Compound; Symmetry; Case; Functional; Remark; Result
Zr-doped PbTiO₃ perovskite (6 Zr replacing Ti per 8 f.u.); -; 1 SQS cell, stress = 0; DFT (LDA); not checked against measurements; energy relative to 0.25 perovskite PbTiO3 + 0.75 perovskite PbZrO3 36.9 meV per formula unit
bare tetragonal SrTiO3(001), SrO-ended; -; ordered monolayer of the amine C8H19N (R-NH2 → RNH2*, R = octyl); BEEF-vdW on rev-vdW-DF2 geometries; this kind of calculation missed its lab check; packing density with the lowest energy per molecule (out of 3.3 and 4.95) 4.95 molecules/nm²
a-InGaZnO₄ at a low density of 5.24 g/cm³; -; "interstitial H (charge -1; with two electrons trapped on metals)"; DFT-r2SCAN; "not checked against measurements; a learned potential made the glass; without the cell's charged background, about 0.2 eV higher per unit of positive charge; with the core hole its sign may differ; some sites may ionize in a larger cell; some sites aren't minima in HSE06; most sites include a lasting rearrangement of the glass; most sites are probably less stable than at charge +1"; "initial-state O 1s binding-energy shift (averaged over the O other than a hydroxyl's within 4 Å of the defect, relative to the same atoms without it, mean over 34 sites) -0.09 eV; initial-state O 1s binding-energy shift (averaged over the O other than a hydroxyl's within 4 Å of the defect, relative to the same atoms without it, lowest of 34 sites) -0.30 eV; initial-state O 1s binding-energy shift (averaged over the O other than a hydroxyl's within 4 Å of the defect, relative to the same atoms without it, highest of 34 sites) 0.07 eV"
As vacancy near the As-terminated In₀.₅Ga₀.₅As(001)/Al₂O₃ interface; -; interface 1, upper (001) surface of In₀.₅Ga₀.₅As, As-terminated, adjoining Al₂O₃: site 3.8 Å within In₀.₅Ga₀.₅As, bonded to 2 Ga + 2 In; DFT-r2SCAN; "one site in one model; includes a wider rearrangement of the stack; the same calculation in HSE06 missed its lab check"; "effective correlation energy U (charge +2) -0.81 eV; effective correlation energy U (charge +1) 1.26 eV"
α-quartz SiO2(0001) with 9.7 geminal silanols per nm²; -; ordered monolayer of the silanetriol C7H10O3Si (O-H* + R-Si(OH)3 → O-Si(OH)2R* + H2O, R = benzyl), 3.25 molecules per nm², 2 per cell; r²SCAN+rVV10 on rev-vdW-DF2 geometries; "not checked against measurements; the silanes aren't cross-linked"; reaction energy per molecule (from the uncoated surface and the gas, negative if favourable) -0.79 eV
cubic RuSi; Pm3̄m, no. 221; one-dimensional strain normal to (110), laterally clamped; DFT-r2SCAN; past the first instability in r2SCAN; true tensile stress (at 27% tensile strain) 35.4 GPa
TiB2; P6/mmm; Sn migration by the vacancy mechanism, on Ti's site, paired with a vacancy of Ti; PBEsol on r²SCAN geometries; "the same calculation in r2SCAN missed its lab check; may not be converged with the cell's size; an upper bound"; activation energy of diffusion at a fixed vacancy concentration 5.34 eV
hexagonal Ti₅Si₃; P6₃/mcm, no. 193; N interstitial, in 1 bar NH₃ + 1 bar H₂, provided no compound precipitates; r²SCAN+rVV10 on rescaled r²SCAN geometries; "not checked against measurements; beyond the dilute limit, so only a formal value"; "log10 of the solubility in N atoms per host atom (100 °C) 46.5; log10 of the solubility in N atoms per host atom (400 °C) 26.0; log10 of the solubility in N atoms per host atom (800 °C) 16.7"